DFT results

When Pa3NaK4S8 (R-3m) is calculated with r2SCAN+rVV10, the Pa–S nearest-neighbor distance is 2.75 angstrom, the Na–S nearest-neighbor distance is 2.88 angstrom and the K–S nearest-neighbor distance is 3.10 angstrom. We ran r2SCAN+rVV10 on LiBBr4 (P-42c) and found that its B–Br nearest-neighbor distance is 2.03 angstrom and its Li–Br nearest-neighbor distance is 2.50 angstrom. When Mn5Mg7O12 (P3m1) is calculated with r2SCAN+U, the Mg–O nearest-neighbor distance is 2.11 angstrom and the Mn–O nearest-neighbor distance is 2.20 angstrom. We ran r2SCAN+rVV10 on BiSnBa2P (P21/m) and found that its Sn–P nearest-neighbor distance is 2.52 angstrom, its Sn–Bi nearest-neighbor distance is 3.00 angstrom and its Ba–P nearest-neighbor distance is 3.04 angstrom. When InRuLa (C2/m) is calculated with r2SCAN, the La–Ru nearest-neighbor distance is 2.44 angstrom and the Ru–In nearest-neighbor distance is 2.74 angstrom. When C12H16BrFN2Pd (P-1) is calculated with r2SCAN+rVV10, the N–H nearest-neighbor distance is 1.02 angstrom, the H–C nearest-neighbor distance is 1.08 angstrom, the N–C nearest-neighbor distance is 1.16 angstrom, the C–F nearest-neighbor distance is 1.36 angstrom, the smallest carbon–carbon separation d_min is 1.38 angstrom and the Pd–C nearest-neighbor distance is 1.90 angstrom. We ran r2SCAN+U on WPrBa2O6 (C2/m) and found that its W–O nearest-neighbor distance is 1.92 angstrom, its Pr–O nearest-neighbor distance is 2.36 angstrom and its Ba–O nearest-neighbor distance is 2.75 angstrom. We ran r2SCAN on Ag5Mg4Y (P4/mmm) and found that its Mg–Ag nearest-neighbor distance is 2.86 angstrom and its Y–Ag nearest-neighbor distance is 3.13 angstrom.